With r2SCAN+rVV10, we obtain for melt-quenched amorphous SiO2-Al2O3-B2O3 (molar ratio 68.4:20.4:11.2) (remark: a learned potential made the glass) a mass density ρm of 2.358 g/cm³, a Young modulus of 70.7 GPa, an average cation coordination number of 3.88, an average nearest-neighbor bond length of 1.635 angstrom and a formation energy per atom (E_form) of -2.92 eV atom⁻¹.
Calculations on melt-quenched amorphous Ta0.38Si0.37Y0.25O1.28N0.52 with HSE (remark: a learned potential made the glass) yield a theoretical Eg (with band tails) of 3.78 eV.
With r²SCAN, we obtain for melt-quenched amorphous Y0.36Si0.35Al0.29O1.12N0.37 (remark: a learned potential made the glass) a theoretical Eg (with band tails) of 3.56 eV.
With r2SCAN with HSE06's shift, we obtain for melt-quenched amorphous Te40Sb39Ge21 (remark: a learned potential made the glass) a RI at 1550 nm of 5.430.
With r²SCAN, we obtain for melt-quenched amorphous Ge40Se60 (remark: a learned potential made the glass) an ε(0) of 13.0.
With r2SCAN with HSE06's shift, we obtain for melt-quenched amorphous Ge47Se36Te17 (remark: a learned potential made the glass; this method failed a lab check: Tauc gap, between like materials) a theoretical Tauc bandgap Eg of 0.616 eV.
Calculations on melt-quenched amorphous As10S30Se60 with r2SCAN+rVV10 (remark: a learned potential made the glass) yield a mass density ρm of 3.611 g/cm³, a Young modulus of 12.0 GPa, a ⟨CN⟩ of 2.10, an average nearest-neighbor bond length of 2.295 angstrom and a formation energy per atom (E_form) of 0.0715 eV atom⁻¹.
With r²SCAN, we obtain for amorphous Si58N42 at 2.828 g/cm³ (remark: a learned potential made the glass) an ε(0) of 13.6.
Calculations on melt-quenched amorphous Se36.8S27.7As24Ge11.5 with a learned potential yield a ρ_mass of 3.554 g/cm³, a total atom concentration of 33.31 atoms/nm³ and a ⟨r⟩ of 2.474.
Calculations on amorphous Hf60Lu40 oxynitride with 50% N with r²SCAN (remark: a learned potential made the glass) yield an ε(0) of 22.1.
Calculations on amorphous B50Si50 oxynitride with 30% N with r2SCAN+rVV10 (remark: a learned potential made the glass) yield a mass density ρm of 2.178 g/cm³, a Young modulus of 76.3 GPa, an average cation coordination number of 3.49, an average nearest-neighbor bond length of 1.554 angstrom and a formation energy per atom (E_form) of -2.14 eV atom⁻¹.
With r2SCAN with HSE06's shift, we obtain for melt-quenched amorphous SiO2-B2O3-Li2O (molar ratio 67.5:27.8:4.6) (remark: a learned potential made the glass) a theoretical Tauc bandgap Eg of 7.88 eV and a RI at 633 nm of 1.468.
With r2SCAN with HSE06's shift, we obtain for amorphous Sb40Se52Te8 (remark: a learned potential made the glass) a RI at 1550 nm of 3.452.
With r2SCAN with HSE06's shift, we obtain for melt-quenched amorphous TiO2-PbO-WO3 (molar ratio 84:8:8) (remark: a learned potential made the glass) a theoretical Tauc bandgap Eg of 3.86 eV and a RI at 633 nm of 2.422.
Calculations on melt-quenched amorphous SiO2-K2O-Na2O (molar ratio 71:19.4:9.7) with r2SCAN with HSE06's shift (remark: a learned potential made the glass) yield a theoretical Tauc bandgap Eg of 5.59 eV and a RI at 633 nm of 1.495.
With r2SCAN+rVV10, we obtain for melt-quenched amorphous Ga2O3-SiO2-WO3 (molar ratio 34.2:38.9:26.8) (remark: a learned potential made the glass) a mass density ρm of 4.281 g/cm³, a Young modulus of 51.2 GPa, an average cation coordination number of 4.38, an average nearest-neighbor bond length of 1.801 angstrom and a formation energy per atom (E_form) of -2.29 eV atom⁻¹.
Calculations on melt-quenched amorphous B0.5Si0.5O1.5N0.17 with r2SCAN+rVV10 (remark: a learned potential made the glass) yield a mass density ρm of 2.136 g/cm³, a Young modulus of 46.1 GPa, an average cation coordination number of 3.46, an average nearest-neighbor bond length of 1.526 angstrom and a formation energy per atom (E_form) of -2.54 eV atom⁻¹.
Calculations on melt-quenched amorphous SiO2-La2O3-TiO2 (molar ratio 57.1:14.3:28.6) with r2SCAN+rVV10 (remark: a learned potential made the glass) yield a mass density ρm of 3.859 g/cm³, a Young modulus of 77.7 GPa, an average cation coordination number of 5.14, an average nearest-neighbor bond length of 2.024 angstrom and a formation energy per atom (E_form) of -3.26 eV atom⁻¹.
With r2SCAN with HSE06's shift, we obtain for amorphous Ta52Nb28Ba20 oxide (remark: a learned potential made the glass) a theoretical Tauc bandgap Eg of 4.47 eV and a RI at 633 nm of 2.047.
Calculations on amorphous Ti92Bi8 oxide with r2SCAN+rVV10 (remark: a learned potential made the glass) yield a mass density ρm of 4.483 g/cm³, a Young modulus of 116 GPa, an average cation coordination number of 5.78, an average nearest-neighbor bond length of 1.984 angstrom and a formation energy per atom (E_form) of -3.17 eV atom⁻¹.
With r2SCAN with HSE06's shift, we obtain for melt-quenched amorphous Te40Se35Ge25 (remark: a learned potential made the glass) a RI at 1550 nm of 3.321.
Calculations on melt-quenched amorphous Bi2O3-PbO (molar ratio 47.1:52.9) with r2SCAN+rVV10 (remark: a learned potential made the glass) yield a mass density ρm of 8.244 g/cm³, a Young modulus of 31.8 GPa, an average cation coordination number of 4.43, an average nearest-neighbor bond length of 2.269 angstrom and a formation energy per atom (E_form) of -1.23 eV atom⁻¹.
With r2SCAN+rVV10, we obtain for melt-quenched amorphous Se67Sb33 (remark: a learned potential made the glass) a mass density ρm of 5.111 g/cm³, a Young modulus of 19.5 GPa, a ⟨CN⟩ of 2.51, an average nearest-neighbor bond length of 2.619 angstrom and a formation energy per atom (E_form) of -0.131 eV atom⁻¹.
With r2SCAN+rVV10, we obtain for melt-quenched amorphous Si0.35C0.28H0.37 (density 2.169 g/cm³) (remark: a learned potential made the glass) a Young modulus of 124 GPa, an average nearest-neighbor bond length of 1.919 angstrom, a formation energy per atom (E_form) of 0.0266 eV atom⁻¹ and a mean normal stress (positive in compression) of 0.055 GPa.
Calculations on melt-quenched amorphous Si0.54Y0.4B0.06O0.98N0.53 with r2SCAN with HSE06's shift (remark: a learned potential made the glass) yield a theoretical Tauc bandgap Eg of 4.52 eV and a RI at 633 nm of 1.891.
With a learned potential, we obtain for melt-quenched amorphous Ge20S60Si20 a ρ_mass of 2.287 g/cm³, a total atom concentration of 34.97 atoms/nm³ and a ⟨r⟩ of 2.752.
Calculations on melt-quenched amorphous SiO2-B2O3 (molar ratio 82.4:17.6) with r²SCAN (remark: a learned potential made the glass) yield an ε(0) of 3.66.
Calculations on melt-quenched amorphous Ta2O5-La2O3-Nb2O5-TiO2 (molar ratio 45.9:27.5:10.1:16.5) with r2SCAN+rVV10 (remark: a learned potential made the glass) yield a mass density ρm of 6.739 g/cm³, a Young modulus of 91.0 GPa, an average cation coordination number of 6.24, an average nearest-neighbor bond length of 2.163 angstrom and a formation energy per atom (E_form) of -3.29 eV atom⁻¹.
Calculations on melt-quenched amorphous Al0.47B0.34Si0.19O1.48N0.08 with r2SCAN+rVV10 (remark: a learned potential made the glass) yield a mass density ρm of 2.590 g/cm³, a Young modulus of 95.9 GPa, an average cation coordination number of 3.90, an average nearest-neighbor bond length of 1.658 angstrom and a formation energy per atom (E_form) of -2.81 eV atom⁻¹.
Calculations on melt-quenched amorphous Se50S45Si5 with r2SCAN+rVV10 (remark: a learned potential made the glass) yield a mass density ρm of 3.131 g/cm³, a Young modulus of 11.1 GPa, a ⟨CN⟩ of 2.10, an average nearest-neighbor bond length of 2.220 angstrom and a formation energy per atom (E_form) of 0.00932 eV atom⁻¹.
With r2SCAN+D3, we obtain for melt-quenched amorphous S85Si15 (remark: a learned potential made the glass) a formation energy per atom (ΔEf) of -0.243 eV atom⁻¹.
Calculations on melt-quenched amorphous B0.6H0.4 (density 1.435 g/cm³) with r2SCAN+rVV10 (remark: a learned potential made the glass) yield a Young modulus of 63.5 GPa, a ⟨CN⟩ of 6.14, an average nearest-neighbor bond length of 1.780 angstrom, a formation energy per atom (E_form) of 0.0167 eV atom⁻¹ and a mean normal stress (positive in compression) of 2.2 GPa.